Calculated properties

Co5Pd2 (C2/m, #12)
functional: DFT (r2SCAN)
formation energy: 0.03 eV/atom

Rb2NaP (P6_3/mmc, #194), neutral P vacancy (V_P), 32-atom cell
functional: DFT (r2SCAN)
theoretical gap between filled and empty levels: 0.000 eV
theoretical widest gap near the Fermi level: 0.237 eV

NbRh3 (Pm-3m), Si substituting for Rh, 8.33% Si
functional: WC
density of states within about 0.4 eV of the Fermi level: 0.475 states/eV per atom

(100)-oriented Ti2Nb3N5 surface (C2/m, #12), 10.2 Å film
functional: DFT (r2SCAN)
work function: 3.16 eV

Sr2Zn2GeSn (P-6m2, #187), Si substitutional on Ge (Si_Ge), 1 in 4
functional: SOGGA
remark: doubtful: it includes the strain energy of another functional's geometry
substitution energy: 0.33 eV

Co2S25 (P1, #1), middle pair
functional: rVV10
theoretical widest gap near the Fermi level: 0.407 eV
theoretical gap between filled and empty levels: 0.304 eV

Pt4S2Se3Te3 (P1, #1)
functional: HSE06+D3(BJ)
density of states within about 0.4 eV of the Fermi level: 0.201 states/eV per atom

(110)-oriented Ca2Ge3O8 surface (C2/m, #12), 10.3 Å film
functional: r²SCAN+D3(BJ)-ATM
electron affinity: 3.09 eV

(110)-oriented Fe2Al surface (I4_1/amd, #141), 3.8 Å film
functional: DFT (PBEsol)
density of states within about 0.2 eV of the Fermi level: 0.817 states/eV per atom
largest spin moment on one atom: 2.555 μB

(10-10)-oriented Ta2Nb surface (P-3m1, #164), 4.0 Å film
functional: PBEsol+DMFT
largest lasting moment of a d shell in the paramagnet: 0.256 μB
largest instantaneous moment of a d shell: 1.748 μB
mass enhancement of the quasiparticles: 1.076

Na2CrF4 (P2_1/c, #14)
functional: N12
largest spin moment on one atom: 3.643 μB

K2HSBr (P21/m), (010) surface, 12.0 Å film
functional: DFT (PBEsol)
theoretical band gap: 3.09 eV

BiSb2GaSe6 (Cm, #8), atomically thin sheet, 3 layers
functional: rVV10
mean distance to the nearest neighbour: 2.684 Å
height between the outermost atoms: 26.96 Å
mean spacing of the layers: 9.820 Å

cubic La2O3 (Ia-3, #206), Sr substitutional on La (Sr_La) (site 1 of 2), 1 in 16
functional: DFT (PBEsol)
substitution energy: 3.75 eV

wolframite-type InVO4 (P2/c, #13)
functional: hybrid DFT (HSE06)
theoretical widest gap near the Fermi level: 3.039 eV
theoretical gap between filled and empty levels: 3.039 eV

AuBi (Fddd, #70)
functional: hybrid DFT (HSE06)
remark: doubtful: it includes the strain energy of another functional's geometry
formation energy: 0.02 eV/atom

YPdBC (P4/nmm, #129)
functional: DFT (r2SCAN)
density of states within about 0.4 eV of the Fermi level: 0.201 states/eV per atom

InSiCN (P3m1, #156)
functional: DFT (r2SCAN)
bulk modulus: 176 GPa

Hf4ZrS9Te (P3m1), neutral S vacancy (site 5 of 9), 45-atom cell, from the pure elements
functional: rVV10
formation energy: 4.15 eV

(001)-oriented Ca4O3F2 surface (C2/m, #12), 14.3 Å film
functional: HSE03
theoretical smallest direct gap: 4.934 eV

(11-20)-oriented Co3Pd2Ni3 surface (R3m, #160), 6.4 Å film
functional: DFT (r2SCAN)
theoretical band gap: 0.00 eV

KAgSe (P4/nmm), neutral K vacancy, 24-atom cell
functional: DFT-LDA
theoretical widest gap near the Fermi level: 0.438 eV
theoretical gap between filled and empty levels: 0.000 eV

CuGeF6 (P-1), neutral Cu-on-Ge antisite, 32-atom cell
functional: HISS
theoretical gap between filled and empty levels: 1.300 eV
net spin moment of the cell: 7 μB
largest spin moment on one atom: 1.384 μB

(100)-oriented GeS2 surface (Fdd2, #43), 9.2 Å film
functional: BEEF-vdW
theoretical smallest direct gap: 1.779 eV

Co2AlSi2 (P-3m1), Li substituting for Co, 1 in 12
functional: r²SCAN-L
density of states within about 0.4 eV of the Fermi level: 0.289 states/eV per atom

La2PtPdP2 (P-6m2, #187), Se substitutional on P (Se_P) (next to 3 Pd), 1 in 8
functional: DFT (r2SCAN)
density of states within about 0.4 eV of the Fermi level: 0.431 states/eV per atom

(11-20)-oriented Au3Sb2 surface (R-3m, #166), 5.9 Å film
functional: hybrid DFT (HSE06)
density of states within about 0.2 eV of the Fermi level: 0.402 states/eV per atom

BiTeSe4 (P-1), sheet, 1 layer
functional: rVV10
formation energy: 0.07 eV/atom

Hf3Ge2 (P4/mbm), Ir substituting for Ge, 1 in 12
functional: PET-OMat-S (machine-learned potential)
substitution energy: 0.28 eV

RuPt5 (P4/mmm, #123)
functional: r²SCAN+SOC
formation energy: 0.00 eV/atom

Pb2SnSSe2 (Imm2), (100) surface, 8.5 Å film
functional: DFT (r2SCAN)
theoretical band gap: 1.13 eV

Ba4SbBr5 (C2/m, #12), Cl substitutional on Br (Cl_Br) (3-fold site), 1 in 15
functional: DFT (r2SCAN)
theoretical widest gap near the Fermi level: 1.972 eV
theoretical gap between filled and empty levels: 1.972 eV